Simulation summary

At the r²SCAN+SOC level, CsRbAuAs [#11] shows a valence-band spin-splitting energy of 0.00 meV, a coefficient α of the SOC-induced valence-band spin splitting of 0.00 eV Å, a SOC-induced conduction-band spin splitting of 0.00 meV and a coefficient α of the linear-in-k spin splitting in the conduction band of 0.00 eV Å.